[r2SCAN+rVV10] Bi2MgTe4 [C2/m, No. 12]: formation energy = -0.46 eV/atom
[r2SCAN+U] NaBiTi2O6 [Pmc21]: formation energy = -2.66 eV/atom
[DFT (r2SCAN)] Zr3B4C [R-3m]: formation energy = -1.02 eV/atom
[DFT (r2SCAN)] Sc2S3 [Immm], no spin: formation energy = -2.18 eV/atom; vs experiment: Sc2S3 (Fddd): formation enthalpy -1171.5 kJ/mol (298 K)
[DFT (r2SCAN)] CsHf2N3 [I4/mmm, No. 139]: formation energy = -1.44 eV/atom
[DFT (r2SCAN)] Li8Nb7O24Ta [R3, No. 146]: formation energy = -2.81 eV/atom
[DFT (r2SCAN)] C3Mo3V [Pm-3m, No. 221]: formation energy = -0.11 eV/atom
[DFT (r2SCAN)] LiVO2 [P63/mmc]: formation energy = -2.59 eV/atom
[DFT (r2SCAN)] B2C3Hf2Ta2 [P-6m2, No. 187]: formation energy = -0.92 eV/atom
[r2SCAN+rVV10] Bi2Cs2InLi [P-4m2, No. 115]: formation energy = -0.57 eV/atom
[hybrid DFT (HSE06)] BaB5C2N2H3 [Cmc21]: formation energy = -0.61 eV/atom
[DFT (r2SCAN)] Sc2Th2CN3 [R-3m]: formation energy = -1.46 eV/atom
[DFT (r2SCAN)] La2RuSi3 [Fmmm, No. 69]: formation energy = -0.77 eV/atom
[DFT (r2SCAN)] HfGe7O16 [P2]: formation energy = -1.94 eV/atom
[r2SCAN+rVV10] Cs3HI2 [Amm2]: formation energy = -1.25 eV/atom
[DFT (r2SCAN)] BiO3Y [R3c, No. 161]: formation energy = -2.53 eV/atom
[HSE06+D3] As4CdGa2Sn [I-42m, No. 121]: formation energy = -0.26 eV/atom
[hybrid DFT (HSE06)] AgAl5S8 [F-43m]: formation energy = -1.09 eV/atom
[r2SCAN+U] Bi2Mg16O19 [Aem2, No. 39]: formation energy = -2.80 eV/atom
[DFT (r2SCAN)] NiO [P6_3mc, No. 186]: formation energy = -0.86 eV/atom; vs experiment: NiO (cubic, Fm-3m): formation enthalpy -240 kJ/mol (298 K)
[DFT (r2SCAN)] CsIr12Sc4Sn2Zn2 [Cmmm, No. 65]: formation energy = -0.48 eV/atom
[r2SCAN+rVV10] Be5Sb2Te4 [I-4m2, No. 119]: formation energy = -0.32 eV/atom
[r2SCAN+U] Ac6Zn4O13 [Cm]: formation energy = -2.93 eV/atom
[DFT (r2SCAN)] CaFeO12Si4Sr2 [C2, No. 5]: formation energy = -3.01 eV/atom